First-principles data

At the optB86b-vdW level, a bilayer of α-In2Se3-type Al2Se3 (fourfold side down) on α-In2Se3-type Al2Se3 (fourfold side up) in AcBbA AbBcA stacking (sites lettered from the bottom, anions in capitals) (remark: not checked against measurements; sensitive to the choice of valence shells) shows a relative stacking energy ΔE (reference: AcBbA BcCaB) of 69.61 meV per unit cell and a perpendicular distance between facing atomic planes of neighbouring layers of 3.891 Å.